Computed values

Compound	Space group	System	Theory	Result
Sr3Mg2Al4	C2/m	(010) surface, 9.6 Å film	GGA-PBEsol	electron work function 3.26 eV
TaNbO₅	C2	-	r2SCAN meta-GGA	cell parameter a 12.83 angstrom; unit-cell parameter b 4.880 angstrom; unit-cell edge length c 5.554 angstrom; β angle of the conventional unit cell 104.1 deg
Sc₂ZrTaNi₈Ga₄	Imm2	-	GGA-PBEsol	bulk modulus K 158 GPa
InBr₂ (indium dibromide)	Pnna	(0 0 1) surface plane, 15.5 Å thick film	HSE06 hybrid DFT	mean NN distance 2.658 angstrom; film thickness t from the outermost nuclear positions 14.84 angstrom; minimum nearest-neighbour distance 2.512 angstrom